Computed values

According to PBEsol ΔSCF on r2SCAN+rVV10 geometries, a surface W atom (bonded to 10 W, and to O of the adsorbate; 0.1 Å above the adsorbate-free surface's top heavy atom; one of 3 alike) beside reacted NO (split into N (on W) and O (on W)) on pristine tungsten (110) substrate (adsorbed at an areal density of 0.88/nm²) (remark: its lab check passed, but had no case like this; other products may be lower) has a W 4f7/2 BE (vs. EF, one-point calibration to experiment) of 31.51 eV and a W 4f7/2 core-level shift with respect to the substrate line of 0.12 eV.